Simulation summary

[r2SCAN+rVV10] monoclinic Na2 P2 S6 Tl2 (space group No. 12): elastic stiffness constant C44 = 8.5 GPa, elastic stiffness constant C55 = 10.3 GPa, elastic stiffness constant C66 = 8.8 GPa, elastic stiffness constant C15 = -9.3 GPa, elastic stiffness constant C25 = 6.5 GPa, elastic stiffness constant C35 = -1.3 GPa
[r2SCAN meta-GGA] cubic As4 Ni3 Zr3 (space group No. 220): elastic stiffness constant C11 = 260 GPa, elastic stiffness constant C12 = 94.3 GPa, elastic stiffness constant C44 = 70.3 GPa
[r2SCAN meta-GGA] monoclinic La4 Ru1 Zn2 (space group No. 12): elastic stiffness constant C44 = 21.0 GPa, elastic stiffness constant C55 = 8.9 GPa, elastic stiffness constant C66 = 8.1 GPa, elastic stiffness constant C15 = -0.5 GPa, elastic stiffness constant C25 = -3.9 GPa, elastic stiffness constant C35 = -7.5 GPa
[r2SCAN+rVV10] monoclinic Ag2 Hg1 S1 Sn1 Te3 (space group No. 8): elastic stiffness constant C11 = 58.6 GPa, elastic stiffness constant C12 = 24.8 GPa, elastic stiffness constant C13 = 35.0 GPa, elastic stiffness constant C22 = 64.1 GPa, elastic stiffness constant C23 = 34.9 GPa, elastic stiffness constant C33 = 48.4 GPa
[r2SCAN+rVV10] monoclinic H6 In1 Ir1 (space group No. 5) (remark: elastically unstable): elastic stiffness constant C46 = -0.1 GPa
[r2SCAN meta-GGA] orthorhombic As2 Sc3 (space group No. 62): elastic stiffness constant C11 = 130 GPa, elastic stiffness constant C12 = 64.8 GPa, elastic stiffness constant C13 = 57.9 GPa, elastic stiffness constant C22 = 168 GPa, elastic stiffness constant C23 = 56.3 GPa, elastic stiffness constant C33 = 165 GPa
[r2SCAN meta-GGA] monoclinic Rb2HPO4·2H2O (space group No. 14): elastic stiffness constant C46 = -1.5 GPa
[r2SCAN+rVV10] monoclinic In1 S3 Sc1 (space group No. 11): elastic stiffness constant C44 = 16.8 GPa, elastic stiffness constant C55 = 5.9 GPa, elastic stiffness constant C66 = 17.9 GPa, elastic stiffness constant C15 = 8.7 GPa, elastic stiffness constant C25 = 7.1 GPa, elastic stiffness constant C35 = 2.5 GPa
[r2SCAN meta-GGA] tetragonal Ge1 Mn1 Pr1 (space group No. 129): elastic stiffness constant C11 = 145 GPa, elastic stiffness constant C12 = 29.7 GPa, elastic stiffness constant C13 = 47.2 GPa, elastic stiffness constant C33 = 125 GPa, elastic stiffness constant C44 = 52.2 GPa, elastic stiffness constant C66 = 61.3 GPa
[r2SCAN meta-GGA] TiTaPd2 (space group P4/mmm): elastic stiffness constant C11 = 340 GPa, elastic stiffness constant C12 = 94.6 GPa, elastic stiffness constant C13 = 140 GPa, elastic stiffness constant C33 = 308 GPa, elastic stiffness constant C44 = 98.9 GPa, elastic stiffness constant C66 = 23.6 GPa
[r2SCAN meta-GGA] monoclinic Ag1 Ca1 O4 V1 (space group No. 11) (remark: elastically unstable): elastic stiffness constant C44 = -1.0 GPa, elastic stiffness constant C55 = 5.9 GPa, elastic stiffness constant C66 = -6.9 GPa, elastic stiffness constant C15 = -3.7 GPa, elastic stiffness constant C25 = 4.3 GPa, elastic stiffness constant C35 = 14.6 GPa
[r2SCAN meta-GGA] tetragonal Al2 O7 Sm2 Sr1 (space group No. 139): elastic stiffness constant C11 = 319 GPa, elastic stiffness constant C12 = 108 GPa, elastic stiffness constant C13 = 140 GPa, elastic stiffness constant C33 = 285 GPa, elastic stiffness constant C44 = 133 GPa, elastic stiffness constant C66 = 143 GPa